## gaseous Ru(NH2)2Cl2(CO)2
r2SCAN-D4//ωB97X-D3(BJ) results
ΔE(singlet → triplet): 46.3 kJ mol⁻¹

## gas-phase Cl/N(CH₃)₂ exchange between RhCl₃ and Al(N(CH₃)₂)3 yielding Rh(N(CH₃)₂)Cl₂ and Al(N(CH₃)₂)2Cl
PW6B95-D3(BJ)//ωB97X-D3(BJ) results
remark: not checked against measurements; a ground state's spin is unsure; spin-contaminated
TS enthalpy at 298 K relative to separated reactants (singlet pathway, step 2 of 2): -151.9 kJ mol⁻¹

## α-cristobalite SiO2(101) with 4.9 single silanols per nm², loss peak (mostly the antisymmetric C-H stretch of CH3 bonded to O) in the infrared difference spectrum (after less before, reacting groups only, field normal to the surface, 20 cm-1 line width) of the step O-Hf(OMe)3* → O-HfH(OMe)2* + H2C=O (earlier: Hf(OMe)4 monomer binds at O-H and loses OMe as MeOH), 1.6 nm² cell
r2SCAN+rVV10 results
remark: not checked against measurements; the product may have lower forms
IR int. loss (normalized per cell, height-matched single line): 17 km/mol

## wurtzite beryllium monoxide (P6₃mc), Va_Be, overall spin moment 2 μB when the defect charge is 0, 1 μB when it is -1
HSE06 results
remark: the carrier changes its orbital on the way; from an extrapolated curve; such barriers missed their lab check, and real ones can be far lower
classical barrier for hole capture at charge state -1 (configuration-coordinate diagram): 0.21 eV

## wurtzite aluminium nitride (P6₃mc), Nᵢ–Nᵢ complex, charge +1, spin 1/2, about C1 symmetry, nucleus: Al with 4 N at 1.87 to 1.88 Å, 2.66 Å from the atom with the most spin
HSE06 results
remark: the isotropic part lacks core polarization
principal ²⁷Al hyperfine coupling of smallest magnitude: 13.5 MHz
²⁷Al principal hyperfine constant A_ii (middle in magnitude): 13.8 MHz
aluminum-27 A-tensor principal value with the largest magnitude: 19.1 MHz

## amorphous InGaZnO4 with 6.9 OH per nm², reaction O-H* + GaMe3 → O-GaMe2* + CH4 (first ligand exchange), 1.16 nm² cell
transition-state theory on r2SCAN+rVV10 results
remark: this method missed its lab check on barriers; one patch of a glass that a learned potential made
log10 of the rate constant (s⁻¹) for reaction from the adsorbed state at 100 °C: 5.1
log10 of the rate constant (s⁻¹) for reaction from the adsorbed state at 200 °C: 6.6
log10 of the rate constant (s⁻¹) for reaction from the adsorbed state at 300 °C: 7.6
log10 of the rate constant (s⁻¹) for reaction from the adsorbed state at 400 °C: 8.3

## La-doped polar orthorhombic ZrO₂ (Pca2₁) with La on 6.25% of cation sites and charge-compensating vacancies on 1.56% of O sites, uniform switching through the tetragonal structure, (111) film, ε_biax = +1%, one quasirandom Zr₃₀La₂O₆₃ cell
PBEsol results
remark: not checked against measurements; the tetragonal structure is distorted
ferroelectric switching energy barrier: 39.6 meV per formula unit
energy of the polarization-reversed state with respect to the starting state, for a fixed dopant arrangement: 32.5 meV per formula unit
P_s along c (ΔP/2): 44.6 μC/cm2

## a single W adatom on Cu(111) with a quarter monolayer of N
r2SCAN+rVV10 results
remark: this method missed its lab check on metal adatoms; the added element's arrangement is assumed; one such structure, met by chance
adsorption energy relative to the gas-phase atom after incorporation into or restructuring of the surface: -10.761 eV

## aluminum-assisted abstraction RuOF₄* + Al* → RuOF₃* + AlF* on Ru(0001) precovered with 13.8 Al per nm², surface cell area 1.02 nm²
harmonic transition-state theory on rev-vdW-DF2 results
remark: this method missed its lab check on clean surfaces' barriers; an adsorbed state may be short-lived; it may split as it lands; the surface itself rearranges; the barrier may be too high, as the path starts above the reactants' lowest state; the barrier may be too low, as DFT didn't follow the whole path; may be too fast, as any rise to the separated fragments isn't counted
200 °C forward rate constant per site at unit coverages, log10(k/s⁻¹): -1.2
300 °C forward rate constant per site at unit coverages, log10(k/s⁻¹): 1.3
400 °C forward rate constant per site at unit coverages, log10(k/s⁻¹): 3.2

## amorphous Ni45Al30O25, melt-quenched, begun with parallel moments, atoms at rest, two spin channels in parallel
PBEsol + Kubo-Greenwood results
remark: this method missed its lab check on glasses; spin mixing could raise it; its elements have begun to separate, so it may depend on the cell's size; a learned potential made the glass
ρ_res: 227 μΩ cm

## cubic yttrium sesquioxide (Ia-3), N_O–Hᵢ complex, charge 0, C1 symmetry, atom: the defect's H, with 1 N and 3 Y as neighbours
r2SCAN results
length of the H...O contact with the closest acceptor toward which N-H is directed: 2.18 Å
N···O separation in the N–H···O contact with the nearest acceptor that the bond faces: 3 Å
donor–hydrogen–acceptor angle for N–H and the nearest acceptor it faces (O): 135 °

## Mn(CF₃)(CO)₄⁺ + CO + 2e⁻ channel in electron ionization of gas-phase Mn(CF₃)(CO)₅
PBE0-D3(BJ)//ωB97X-D3(BJ) results
remark: not checked against measurements; the double hybrid and the other functionals disagree; a ground state's spin is unsure
thermochemical threshold at 0 K: 10.10 eV

## bare Co(0001), ordered monolayer of the sulfonic acid C10H5F17O3S (R-SO3H → RSO3* + ½ H2, R = 1H,1H,2H,2H-perfluorodecyl), 3.81 molecules per nm², 2 per cell
optB88-vdW on rev-vdW-DF2 geometries results
remark: this kind of calculation missed its lab check; such changes were mostly too negative; noisy by about 0.05 eV
work-function modification Δϕ due to the coating: -0.47 eV

## interstitial O in amorphous In-Ga oxide (In:Ga = 1:2), at a site where it rests at charge 0 as a peroxide ion, with O bonded to Ga at 1.91 Å, Ga at 1.94 Å, and O bonded to Ga at 1.99 Å, Ga at 2.03 Å
HSE06 (relaxed in HSE06) results
remark: a learned potential made the glass; not checked against measurements, and a related check on crystals missed; one site in one model; includes a lasting rearrangement of the glass
(0/-1) level's depth below the conduction band minimum: 0.75 eV

## (001)-oriented anatase TiO₂ after surface hydroxylation (4.7 × 10¹⁴ terminal OH groups/cm²), surface Ti atom (bonded to 5 O, and to Cl of the adsorbate; 1.5 Å below the adsorbate-free surface's top heavy atom) beside the adsorbed product of the step O-H* + TiCl4 → O-TiCl3* + HCl, coverage 0.78 × 10¹⁴ cm⁻²
r2SCAN+rVV10 results
remark: the real surface's full reconstruction is left out; the product may have lower forms
smallest bonded Ti–O distance: 1.81 Å
max. Ti-O bond distance: 2.06 Å
substrate–adsorbate bond distance d(Ti–Cl): 2.45 Å

## monoclinic ZrO2 (P21/c), Ca on Zr's site next to a vacancy of O, charge +1, spin 1/2, on the O site with 3 Zr at a mean 2.09 Å, about C1 symmetry, nucleus: Zr with 7 O at 2.05 to 2.25 Å, 2.25 Å from the atom with the most spin
PBEsol on HSE06 geometries results
remark: this charge is never the stable one
⁹¹Zr nuclear quadrupole coupling constant (NQCC): -28.9 MHz
spin density integrated over the atom's Voronoi cell: -0.012 electrons